With optPBE-vdW, we obtain for a substitutional gold impurity at the silver site (AuAg) in hexagonal Sr₇Ag₃ (P6₃mc) (sublattice concentration 1/12) (remark: doubtful: it includes the strain energy of another functional's geometry) a substitution energy E_sub of -1.1 eV.
With r²SCAN, we obtain for MgScCu2Ga2 (P-3m1) a ΔEf of -0.4 eV/atom.
With optB88-vdW, we obtain for a (10-10) film of TiV2 (about 13 Å thick) an E_vac − EF of 3.6 eV.
Calculations on a neutral germanium monovacancy (VGe) (9-fold site) in orthorhombic Hf₂TiNi₄Ge₄ (Immm) (33-atom simulation cell, with respect to the elemental phases) with optB88-vdW (remark: doubtful: it includes the strain energy of another functional's geometry) yield a formation enthalpy of 1.8 eV.
With GGA-PBEsol, we obtain for a neutral Mg vacancy in MgHgTe2 (P-4m2) (32-atom cell, from the pure elements) (remark: doubtful) a formation enthalpy of 3.1 eV.
With DFT-LDA, we obtain for a neutral native sulfur interstitial (Sᵢ) in monoclinic Ta₂NbIn₂S₆ (C2) (33-atom supercell) a density of states N(E) averaged over approximately EF ± 0.4 eV of 0.280 states/eV per atom.
Calculations on a neutral Ti vacancy (site 2 of 2) in Ti8AlC4 (I4/m) (26-atom cell) with MS0 yield a density of states N(E) averaged over approximately EF ± 0.4 eV of 0.594 states/eV per atom.
Calculations on the (100) facet of orthorhombic Zn₃SSeTe (Imm2) (6.1 Å thin film) with DFT-LDA (remark: doubtful: it includes the strain energy of another functional's geometry) yield a surface energy of 0.6 J m-2.
With HSE, we obtain for the (010) facet of orthorhombic distrontium cerate (Sr₂CeO₄) (Pbam) (15.4 Å thin film) a calculated band gap Eg of 4.0 eV.
Calculations on the (112̄0) facet of trigonal RuCo₂Ag (P3m1) (5.3 Å thin film) with HSE yield a calculated band gap Eg of 0.0 eV.
With LDA (VWN), we obtain for an ultrathin sheet of rhombohedral tin sesquiselenide (Sn₂Se₃) (R3̄m) (thickness of 2 layers) a density of states N(E) averaged over approximately EF ± 0.2 eV of 0.423 states/eV per atom.
Calculations on a neutral native tellurium interstitial (Teᵢ) in rhombohedral Y₈GeP₃Te₄ (R3̄m) (32-atom simulation cell, with respect to the elemental phases) with PET-OMat-S (machine-learned potential) yield a formation enthalpy of 2.8 eV.
With GGA-PBEsol, we obtain for the (112̄0) facet of rhombohedral Hf₃ZrN₃ (R3m) (6.4 Å thin film) an E_vac − EF of 3.5 eV.
Calculations on the (110) surface of Hf2CuGe (P21/m) (9.0 Å film) with GGA-PBEsol yield a surface energy of 2.3 J m-2.
With DFT-LDA, we obtain for a neutral titanium monovacancy (VTi) (6-fold site) in tetragonal Ba₂Ti₅O₉ (P4/mmm) (32-atom supercell) a density of states N(E) averaged over approximately EF ± 0.4 eV of 0.344 states/eV per atom.
Calculations on a neutral sulfur monovacancy (VS) in trigonal ordered MoS₀.₅SeTe₀.₅ (P3m1) (24-atom simulation cell, with respect to the elemental phases) with HSE (remark: doubtful: it includes the strain energy of another functional's geometry) yield a formation enthalpy of 3.5 eV.